{"formula": "wurtzite beryllium oxide", "sg": "P6₃mc", "case": "N incorporated on the O sublattice complexed with a vacancy on the O sublattice, in the lowest form on its migration path", "xc": "r2SCAN", "remark": "a rival form or path lies close; not checked against measurements", "lowest principal value of the elastic dipole (positive if it expands the crystal) (charge +1, Fermi level at the valence band top) [eV]": 7.7, "middle principal value of the elastic dipole (positive if it expands the crystal) (charge +1, Fermi level at the valence band top) [eV]": 7.9, "highest principal value of the elastic dipole (positive if it expands the crystal) (charge +1, Fermi level at the valence band top) [eV]": 12.5}
{"formula": "amorphous Si3N4 with 4.3 NH2 and 4.3 NH per nm², carrying the product of N-H* + Ru(C6H6)(chd) → N-Ru(C6H6)(chd·H)*", "case": "H2 adsorbed, 1.16 nm² cell", "xc": "transition-state theory on r2SCAN+rVV10", "remark": "not checked against measurements; one patch of a glass that a learned potential made; the precursor's own reaction is doubtful; the slab has a lower form", "Arrhenius activation energy of molecular desorption (250 °C) [eV]": 0.03, "log10 of the prefactor of molecular desorption in s⁻¹ (250 °C)": 13.0, "log10 of the rate constant of molecular desorption in s⁻¹ (150 °C)": 12.7, "log10 of the rate constant of molecular desorption in s⁻¹ (250 °C)": 12.7, "log10 of the rate constant of molecular desorption in s⁻¹ (350 °C)": 12.8, "log10 of the rate constant of molecular desorption in s⁻¹ (450 °C)": 12.8}